DFT results

reaction MoH2Cp2* + H* → MoH2(Cp)* + CpH* on Si-terminated tetragonal MoSi2(112) / r2SCAN+rVV10//rev-vdW-DF2 (remark: the same calculation in rev-vdW-DF2 missed its lab check; the path may rise further; only an estimate, as no saddle converged; further bonds break past the saddle) / activation energy relative to the separately adsorbed reactants: 1.91 eV
H-covered Si(001)-2×1, with its top layer of Ge, reaction H* + H* → H2(g) (recombinative desorption) with one atom from each of two neighbouring top atoms that aren't dimerised (GeH-H and GeH-H), 2.36 nm² cell / HSE06-D3(BJ)//r2SCAN+rVV10 (remark: not checked against measurements) / net reaction energy to the desorbed, separated products: -0.02 eV / pre-desorption reaction energy (to adsorbed products): -0.08 eV / E_des (product): 0.06 eV
amorphous SiO2 with 4.1 F per nm², ligand transfer F* + Si(CH3)4 → CH3* + SiF(CH3)3, which hands CH3 to a top Si atom (originally bonded to 3 O and 1 F), 1.45 nm² cell / transition-state theory on ωB97M-V//r2SCAN+rVV10 with a CCSD(T) cluster correction (remark: r2SCAN+rVV10 missed its lab check on barriers; one patch of a glass that a learned potential made) / log10 k_ads→TS (s⁻¹) at 150 °C, adsorbed state as reactant: -21.6 / log10 k_ads→TS (s⁻¹) at 250 °C, adsorbed state as reactant: -15.1 / log10 k_ads→TS (s⁻¹) at 350 °C, adsorbed state as reactant: -10.8
a free-standing (011) film of 8 cation layers cut from polar orthorhombic (Pca21) HfO2, polar axis c, 1×2 cell, with 1 × (OH⁻ added on the positive face and H⁺ added on the negative face) per 74 Å² cell / r2SCAN on r2SCAN+rVV10 geometries (remark: not checked against measurements; includes the effect of the field from its faces' net charge) / slab energy in excess of the bulk crystal and free H₂O at 0 K, divided by the total area of both surfaces: 1.538 J/m2 / relative energy (references: bulk monoclinic P21/c and free H₂O, 0 K): 507.3 meV per cation
low-density a-InGaZnO₄ model with ρ = 4.75 g·cm⁻³, Ga atom (bonded to 4 O at 1.82 to 1.88 Å) (the higher in coupling of 2 such), defect-free, quenched sample 7 / r2SCAN meta-GGA (remark: such values missed their lab check; a learned potential made the glass) / nuclear quadrupole coupling constant C_Q of ⁷¹Ga: 14.0 MHz / asymmetry parameter η of the electric field gradient tensor: 0.54
a-Si₃N₄ with 4.3 NH₂/nm² and 4.3 NH/nm², dimethylbis(methylcyclopentadienyl)hafnium adsorbed on a full inhibitor layer of acetic acid (bound by AcOH + NH2* → C2H3O2* + NH3; 4.3 per nm²), 1.16 nm² cell, gas at 10 Pa / transition-state theory on ωB97M-V//r2SCAN+rVV10 (remark: not checked against measurements; one patch of a glass that a learned potential made; the slab has a lower form; with estimated vibrations) / lg θ_eq for molecular adsorption at 250 °C, with no reactions considered: -5.0
fluorine-terminated m-ZrO₂(001) with a bridging F density of 7.5 nm⁻², surface F atom (bonded to 2 Zr; level with the surface's top heavy atom; one of 4 alike) / r2SCAN on r2SCAN+rVV10 geometries / ground-state Bader charge of F: -0.75 e / net Bader charge of the core-ionized fluorine atom, core-hole charge included: -0.01 e
bare Cu(111), reaction [CHO2]* + HfCp(NMe2)3 → NMe2* + [CHO2]Hf(C5H5)(NMe2)2* (HfCp(NMe2)3 = (cyclopentadienyl)tris(dimethylamido)hafnium) at a full inhibitor layer of HCOOH (bound by HCOOH → CHO2* + ½ H2; 6.7 per nm²), less one molecule per cell,, 1.48 nm² cell, gas at 10 Pa / transition-state theory on optB88-vdW//r2SCAN+rVV10 (remark: not checked against measurements; an unconfirmed saddle; with estimated vibrations) / log10(k/s⁻¹) from the adsorbed state at 250 °C: 7.7
Au_4/ML-WSe₂ (ML = monolayer), lowest form found, unreacted with the surface / HSE06+D3(BJ)//r2SCAN+rVV10 (remark: the same calculation in r2SCAN+rVV10 missed its lab check) / energy released per atom when isolated adatoms aggregate into the cluster (positive if exothermic): 1.18 eV / per-atom atomisation energy of the adsorbed cluster into gas-phase atoms, leaving the clean slab: 2.13 eV / dissociation energy into adsorbed 2-atom and 2-atom clusters: 1.18 eV
Ti_W-V_S defect pair in a free-standing 2H-WS₂ monolayer / HSE06 hybrid DFT (remark: depends on the cell's size; such values missed their lab check) / transition level ε(+/0) measured from the VBM: -0.10 eV / donor ionization energy (+/0): 2.46 eV / ε(+1/0) − E_vac: -6.21 eV
the gas-phase dissociation Rh(O)H⁻ → RhH⁻ + O / ωB97M-V//ωB97X-D3(BJ) (remark: not checked against measurements; a ground state's spin is unsure) / reaction energy for dissociation at 0 K: 4.48 eV
4H-SiC (P63mc), P on Si's site next to a vacancy of Si, 4H polytype, charge -2, spin 1/2, on the hexagonal site of Si and the quasi-cubic site of Si, about C1 symmetry, nucleus: Si with 4 C at 1.83 to 1.90 Å, 1.83 Å from the atom with the most spin / PBEsol on HSE06 geometries (remark: the isotropic part lacks core polarization) / ²⁹Si a_iso: 21.6 MHz / anisotropic ²⁹Si hyperfine constant b (A∥ = a + 2b): 0.37 MHz